Calculated properties

| Crystal | Case | Functional | Remark | Etch product desorption energy [eV] |
|---|---|---|---|---|
| fluorinated monoclinic ZrO2(-111), with 18.0 F per nm² | reaction Zr(tfac)3* + F* → Zr vacancy + ZrF(tfac)3(g) (tfac = trifluoroacetylacetonate) at a top Zr atom (originally bonded to 6 F; already out on the surface, 6.4 Å from its lattice site), in a rebuilt form of the surface, 1.33 nm² cell | rev-vdW-DF2//r2SCAN+rVV10 | not checked against measurements; crowded by its periodic images; includes a rearrangement of the surface; the surface has many rebuilt forms, and lower ones may exist; the surface is metastable, as it has a lower form | 2.78 |
| amorphous-phase ZrF4 | reaction Zr(NMe2)3* + F* → Zr vacancy + ZrF(NMe2)3(g) at a top Zr atom (originally bonded to 6 F), 1.39 nm² supercell | ωB97M-V//r2SCAN+rVV10 | not checked against measurements; a state may be metastable; one site of one small amorphous model | 3.35 |